A loss peak (mostly the twist of NH2 bonded to two Si) in the infrared difference spectrum (after less before, reacting groups only, field normal to the surface, 20 cm-1 line width) of the step N-MoF5* + NH3 → N-MoF4(NH2)* + HF (earlier: MoF6 binds at N-H and loses F as HF; one surface proton had also moved) on β-Si3N4(0001) with 6.0 NH2 and 6.0 NH per nm² (1.5 nm² cell) was studied in r²SCAN+rVV10 (remark: not checked against measurements; the product may have lower forms), where its IR intensity loss per cell (equivalent single line of the same peak height) equals 38 km/mol.
Within DFT (r2SCAN), a substitutional bismuth atom neighboring a substitutional carbon atom in germanium-I (lowest formation energy configuration for each q) is found to have a minimum principal component of the elastic dipole tensor for q = 0 (positive = expansive) of -5.8 eV, an intermediate eigenvalue of the elastic dipole tensor in charge state 0 (positive for lattice expansion) of -5.8 eV and a largest eigenvalue of the defect force-dipole tensor at charge 0 (positive when the defect expands the lattice) of 4.1 eV.
A substitutional silicon atom neighboring a native carbon interstitial in diamond (carbon) (lowest formation energy configuration for each q) was studied in DFT (r2SCAN), where its minimum eigenvalue of the elastic dipole tensor P(q = -2), electron chemical potential at the VBM (positive for a defect that expands the host) equals 28.2 eV, its elastic dipole P_mid (intermediate eigenvalue, positive for outward expansion of the crystal), charge -2, E_F = VBM equals 39.3 eV and its largest eigenvalue of the defect force-dipole tensor at charge -2, with the Fermi level at the valence band edge (positive when the defect expands the lattice) equals 98.1 eV.
Within rev-vdW-DF2, CH3CH2OH on the hfac-covered Ru(0001) surface (1.3 hfac nm⁻²) (1.59 nm² cell, hfac: hexafluoroacetylacetonate) (remark: this method missed its lab check on clean surfaces; the clean surface's cell may differ in width) is found to have an E_ads − E_ads(clean surface), positive if weaker of -0.51 eV.
Germanium on the yttrium site neighboring a vacant oxygen site in cubic yttrium oxide (lowest formation energy configuration for each q) was studied in hybrid DFT (HSE06) (remark: it may have changed its form; not checked against measurements), where its formation energy change ΔE_form at the VBM for defect charge +3 and a -1.5% hydrostatic change in cell volume equals -135 meV and its change in defect formation energy at -2% biaxial strain in the (001) plane, most favorable orientation, charge state +3, Fermi level at the VBM equals -129 meV.
Within HSE06 on r²SCAN geometries, carbon-doped AlAs (F-43m) with a dopant concentration of 6.8×10²⁰ atoms/cm³ (3.12% of the aluminum replaced) (neutral dopants on a regular lattice, r2SCAN cell of the dopant-free crystal, SOC off) (remark: not checked against measurements) is found to have a relative conduction band velocity at E_F assuming one electron per dopant (doped over undoped, with the dopant-array band-folding correction) of 0.80, a retained spectral weight (unfolded conduction band, at the level for 1 electron/dopant) of 67 %, a carbon admixture in the conduction band at the level reached if each dopant gave one electron of 11 % and a projected weight of the undoped conduction band on the atom to be replaced, at the level one electron per dopant would reach of 1.8 %.
the InAs model cluster In(OH)2(H2O)-AsH2 at the first transition state of its indium–arsenic bond cleavage by HF in aqueous medium (2 further explicit waters, etchant at 1 mol/L, a path on which the metal first binds the new group; at this point: In-F forms) was studied in B3LYP-D4/C-PCM, where its In–As(leaving group) distance equals 2.580 Å, its imaginary frequency (absolute value) equals 104 cm⁻¹, its incipient In–F bond length equals 2.631 Å and its angle θ between the incipient bond and the bond to the leaving group (LG) equals 87 deg.
the fluorine-on-oxygen substitutional defect in amorphous indium-gallium-zinc oxide (In:Ga:Zn molar ratio of 4:2:3) (4-fold O site, pre-defect distances 1.89/1.92 Å to Ga and 2.29/2.30 Å to In) was studied in HISS (remark: a learned potential made the glass; not checked against measurements; one site in one model), where its Fermi level, counted upwards from the conduction band minimum, at which the ion takes two electrons and parts into a neutral O vacancy and a distant ion (charge +1) equals 0.76 eV.
Cobalt on the hafnium site in ordered Hf0.5Zr0.5O2 (Pc) (polar orthorhombic phase, Hf and Zr in alternate (001) planes, charge +1, spin 1, about C1 symmetry, nucleus: Zr with 7 O at 2.08 to 2.29 Å, 3.63 Å from the atom with the most spin) was studied in PBEsol on HSE06 geometries (remark: not checked against measurements; a lower, rearranged state exists; the ground state is unsure; another electronic state than HSE06's), where its ⁹¹Zr quadrupole coupling constant C_Q equals 30.4 MHz.
Within DFT-LDA, polar orthorhombic (Pca21) HfO2 with Y on 6.25% of the cation sites and H on 3.12% of the anion sites (stress-free, one quasi-random Hf30Y2O62H2 cell, uniform polarization reversal with oxygen crossing the cation planes, through Pbcm) (remark: not checked against measurements) is found to have a transition-state energy for polarization switching, relative to the initial polar state of 151.1 meV per formula unit, a relative energy of the reversed state (initial state = 0, dopants not redistributed) of -0.1 meV per formula unit and a ferroelectric polarization P_s along c, half of the total reversal 2P_s of 66.4 μC/cm².
A surface Zr atom (bonded to 6 O; 1.8 Å below the adsorbate-free surface's top heavy atom) beside intact adsorbed Ti(NMe2)4 on monoclinic ZrO2(-111) hydroxylated to 4.5 bridged OH groups/nm² (θ = 0.75 nm⁻²) was studied in HSE06 ΔSCF on r²SCAN+rVV10 geometries (remark: its lab check passed, but had no case like this; a bond of the surface opens; less sure for a transition metal in a compound), where its Zr 3d5/2 binding energy shift relative to the substrate peak equals 0.17 eV.
Within DFT (r2SCAN), an O atom (bonded to 4 In; 3.39 Å from the defect) at an O vacancy (charge 0; the missing O was bonded to 4 In; nearest metals In at 1.5 Å, In at 2.2 Å, In at 2.2 Å, In at 2.5 Å and In at 3.7 Å) in amorphous InGaO_x (In/Ga = 3/1) (remark: not checked against measurements; a learned potential made the glass; with the core hole its sign may differ) is found to have an initial-state O 1s core-level shift (CLS) from the mean O binding energy in the defect-free film of 0.03 eV and a change in the atom's initial-state O 1s binding energy on introducing the defect of 0.11 eV.